Simulation summary

ZrSiO4 (space group I41/amd), La on Zr's site next to P on Si's site, charge -2, C1 symmetry | HSE06 at r2SCAN's lattice | average P–O bond length over 3 bonds to the defect P 1.564 angstrom